DFT (r2SCAN) gives ZnTa [P4/mmm] a shear modulus G of 54.5 GPa, an E-modulus of 147 GPa, a lateral contraction ratio ν of 0.35, a D_calc of 12.8 g/cm³, a bulk modulus of 158 GPa and an elastic anisotropy (universal index) of 3.2.

DFT (r2SCAN) gives IrNiLa [Imma] a shear modulus G of 42.4 GPa, an E-modulus of 116 GPa, a lateral contraction ratio ν of 0.37, a D_calc of 12.3 g/cm³, a bulk modulus of 148 GPa and an elastic anisotropy (universal index) of 0.38.

DFT (r2SCAN) gives Sn2Pd2TaSc [Pmn2_1] a shear modulus G of 58.6 GPa, an E-modulus of 153 GPa, a lateral contraction ratio ν of 0.30, a D_calc of 9.10 g/cm³, a bulk modulus of 129 GPa and an elastic anisotropy (universal index) of 0.18.

DFT (r2SCAN) predicts that vanadium metal (V) [Im-3m] has a shear modulus G of 29.3 GPa, an E-modulus of 83.6 GPa, a lateral contraction ratio ν of 0.43, a D_calc of 6.38 g/cm³, a bulk modulus of 194 GPa and an elastic anisotropy (universal index) of 2.6. In the lab, it shows a shear modulus of 46.4 GPa, a Young's modulus of 125 GPa, a Poisson's ratio of 0.36 (bcc), a density of 5.96 g/cm³ (bcc, 298 K) and a bulk modulus of 161.9 GPa (298 K).

r2SCAN+U gives Zn2Fe(PO4)2 [P-1] a shear modulus G of 29.5 GPa, an E-modulus of 81.9 GPa, a lateral contraction ratio ν of 0.39, a D_calc of 3.97 g/cm³, a bulk modulus of 120 GPa and an elastic anisotropy (universal index) of 1.6.

DFT (r2SCAN) gives In3ZnRh2Mg3 [P-62m] a shear modulus G of 34.1 GPa, an E-modulus of 90.1 GPa, a lateral contraction ratio ν of 0.32, a D_calc of 6.94 g/cm³, a bulk modulus of 81.6 GPa and an elastic anisotropy (universal index) of 0.24.

DFT (r2SCAN) gives ScCuSi [P-62m] a shear modulus G of 83.4 GPa, an E-modulus of 203 GPa, a lateral contraction ratio ν of 0.22, a D_calc of 4.90 g/cm³, a bulk modulus of 120 GPa and an elastic anisotropy (universal index) of 0.15. As measured, it has a density of 4.85 g/cm³ (Fe2P type, X-ray density, X-ray powder diffraction).

r2SCAN+rVV10 predicts that C6H12Br2N4NiO2 [P2_1/c] has a shear modulus G of 6.0 GPa, an E-modulus of 15.9 GPa, a lateral contraction ratio ν of 0.33, a D_calc of 2.20 g/cm³, a bulk modulus of 14.9 GPa and an elastic anisotropy (universal index) of 1.1.

DFT (r2SCAN) predicts that Al4Pt3NiCa2 [P-4m2] has a shear modulus G of 22.7 GPa, an E-modulus of 63.7 GPa, a lateral contraction ratio ν of 0.40, a D_calc of 7.59 g/cm³, a bulk modulus of 106 GPa and an elastic anisotropy (universal index) of 1.2.

DFT (r2SCAN) predicts that Al4NiY2Ge2 [I4/mmm] has a shear modulus G of 67.2 GPa, an E-modulus of 164 GPa, a lateral contraction ratio ν of 0.22, a D_calc of 4.93 g/cm³, a bulk modulus of 96.9 GPa and an elastic anisotropy (universal index) of 0.07.

DFT (r2SCAN) gives FeCu2SiSe4 [I-42m] a shear modulus G of 28.7 GPa, an E-modulus of 75.9 GPa, a lateral contraction ratio ν of 0.32, a D_calc of 5.19 g/cm³, a bulk modulus of 71.5 GPa and an elastic anisotropy (universal index) of 0.90.

DFT (r2SCAN) predicts that AuPtPd2 [P4/mmm] has a shear modulus G of 53.2 GPa, an E-modulus of 146 GPa, a lateral contraction ratio ν of 0.37, a D_calc of 16.1 g/cm³, a bulk modulus of 193 GPa and an elastic anisotropy (universal index) of 0.79.

DFT (r2SCAN) predicts that Al2Cu7Ca3 [R-3m] has a shear modulus G of 30.5 GPa, an E-modulus of 81.3 GPa, a lateral contraction ratio ν of 0.33, a D_calc of 5.19 g/cm³, a bulk modulus of 79.9 GPa and an elastic anisotropy (universal index) of 0.59.

r2SCAN+rVV10 predicts that Ga2I3 [P2_1/c] has a shear modulus G of 6.9 GPa, an E-modulus of 17.5 GPa, a lateral contraction ratio ν of 0.27, a D_calc of 4.70 g/cm³, a bulk modulus of 12.5 GPa and an elastic anisotropy (universal index) of 0.60.

DFT (r2SCAN) predicts that Co2MnY2 [Immm] has a shear modulus G of 33.0 GPa, an E-modulus of 87.3 GPa, a lateral contraction ratio ν of 0.32, a D_calc of 6.18 g/cm³, a bulk modulus of 81.7 GPa and an elastic anisotropy (universal index) of 0.50.

r2SCAN+U gives CaNi2P2O8 [R-3] a shear modulus G of 52.6 GPa, an E-modulus of 133 GPa, a lateral contraction ratio ν of 0.26, a D_calc of 4.17 g/cm³, a bulk modulus of 80.3 GPa and an elastic anisotropy (universal index) of 0.72.

DFT (r2SCAN) gives Al5CuNi4 [P4/mmm] a shear modulus G of 81.1 GPa, an E-modulus of 210 GPa, a lateral contraction ratio ν of 0.29, a D_calc of 6.02 g/cm³, a bulk modulus of 168 GPa and an elastic anisotropy (universal index) of 1.8.

DFT (r2SCAN) predicts that TiZnAl [Imma] has a shear modulus G of 90.2 GPa, an E-modulus of 216 GPa, a lateral contraction ratio ν of 0.20, a D_calc of 5.10 g/cm³, a bulk modulus of 119 GPa and an elastic anisotropy (universal index) of 0.04.

DFT (r2SCAN) predicts that SrAu2 [P6/mmm] has a shear modulus G of 18.3 GPa, an E-modulus of 49.7 GPa, a lateral contraction ratio ν of 0.36, a D_calc of 10.5 g/cm³, a bulk modulus of 51.0 GPa and an elastic anisotropy (universal index) of 1.1.

r2SCAN+U predicts that BaMo3B4O12 [C2] has a shear modulus G of 51.4 GPa, an E-modulus of 139 GPa, a lateral contraction ratio ν of 0.35, a D_calc of 4.77 g/cm³, a bulk modulus of 138 GPa and an elastic anisotropy (universal index) of 2.5.

DFT (r2SCAN) gives MnCr3Zr2 [C2/m] a shear modulus G of 65.1 GPa, an E-modulus of 158 GPa, a lateral contraction ratio ν of 0.22, a D_calc of 6.55 g/cm³, a bulk modulus of 92.7 GPa and an elastic anisotropy (universal index) of 0.17.

DFT (r2SCAN) predicts that VZnAsO6 [P-31c] has a shear modulus G of 60.3 GPa, an E-modulus of 161 GPa, a lateral contraction ratio ν of 0.33, a D_calc of 5.27 g/cm³, a bulk modulus of 151 GPa and an elastic anisotropy (universal index) of 0.97.

DFT (r2SCAN) gives CoUB4 [Pbam] a shear modulus G of 187 GPa, an E-modulus of 435 GPa, a lateral contraction ratio ν of 0.17, a D_calc of 9.76 g/cm³, a bulk modulus of 212 GPa and an elastic anisotropy (universal index) of 0.27.

DFT (r2SCAN) gives Ga6Mn2Hf3 [Pmmn] a shear modulus G of 74.1 GPa, an E-modulus of 182 GPa, a lateral contraction ratio ν of 0.23, a D_calc of 9.73 g/cm³, a bulk modulus of 111 GPa and an elastic anisotropy (universal index) of 0.06.

DFT (r2SCAN) predicts that Sn2Al3RhY3 [P-62m] has a shear modulus G of 61.0 GPa, an E-modulus of 148 GPa, a lateral contraction ratio ν of 0.21, a D_calc of 5.83 g/cm³, a bulk modulus of 85.6 GPa and an elastic anisotropy (universal index) of 0.38.

DFT (r2SCAN) gives In2Zn2Sr3 [C2/m] a shear modulus G of 11.7 GPa, an E-modulus of 31.4 GPa, a lateral contraction ratio ν of 0.33, a D_calc of 4.76 g/cm³, a bulk modulus of 30.5 GPa and an elastic anisotropy (universal index) of 6.3.

DFT (r2SCAN) predicts that Sr2Ir4Ga3Ge [P-4m2] has a shear modulus G of 38.6 GPa, an E-modulus of 105 GPa, a lateral contraction ratio ν of 0.36, a D_calc of 10.7 g/cm³, a bulk modulus of 123 GPa and an elastic anisotropy (universal index) of 0.21.

DFT (r2SCAN) gives Rh5Ba2B4 [Fmmm] a shear modulus G of 76.7 GPa, an E-modulus of 196 GPa, a lateral contraction ratio ν of 0.28, a D_calc of 8.35 g/cm³, a bulk modulus of 146 GPa and an elastic anisotropy (universal index) of 0.29.

DFT (r2SCAN) gives Sn4Au2La3 [C2/m] a shear modulus G of 32.9 GPa, an E-modulus of 84.6 GPa, a lateral contraction ratio ν of 0.29, a D_calc of 8.41 g/cm³, a bulk modulus of 61.6 GPa and an elastic anisotropy (universal index) of 0.98.

DFT (r2SCAN) gives Ba3CuRu2O9 [P21/m] a shear modulus G of 50.0 GPa, an E-modulus of 130 GPa, a lateral contraction ratio ν of 0.30, a D_calc of 6.64 g/cm³, a bulk modulus of 108 GPa and an elastic anisotropy (universal index) of 0.45.

DFT (r2SCAN) predicts that La2Ge2Si [C2/m] has a shear modulus G of 36.0 GPa, an E-modulus of 92.1 GPa, a lateral contraction ratio ν of 0.28, a D_calc of 6.06 g/cm³, a bulk modulus of 69.2 GPa and an elastic anisotropy (universal index) of 0.80.

DFT (r2SCAN) gives TaMg2N3 [C2/c] a shear modulus G of 79.2 GPa, an E-modulus of 204 GPa, a lateral contraction ratio ν of 0.29, a D_calc of 6.14 g/cm³, a bulk modulus of 157 GPa and an elastic anisotropy (universal index) of 1.7.